Simulation summary

Formula, Space group, Case, Theory, Remark, Q at fixed vacancy concentration [eV]
VN, "P-6m2, no. 187", "vacancy-mediated Rh diffusion, replacing nitrogen, with a nitrogen-site vacancy as its partner", RPBE on r2SCAN geometries, the same calculation in r2SCAN missed its lab check; may not be converged with the cell's size; an upper bound, 2.21
TiB2, "P6/mmm, no. 191", "vacancy-mediated In diffusion, replacing titanium, with a titanium-site vacancy as its partner", RPBE on r2SCAN geometries, the same calculation in r2SCAN missed its lab check; may not be converged with the cell's size, 5.19